Simulation summary

| Formula | Space group | Theory | Result |
|---|---|---|---|
| Pt-Cu-Al compound Pt$_{3}$CuAl | Cmcm | r2SCAN | density 15.96 g/cm³; energy above competing phases 12 meV/atom; cohesive energy 5.53 eV/atom; states at Fermi level 0.38 per eV per atom |
| Ba3In2O5Cl2 | I4/mmm | r2SCAN | density 5.79 g/cm³; energy above competing phases -4 meV/atom; cohesive energy 4.81 eV/atom |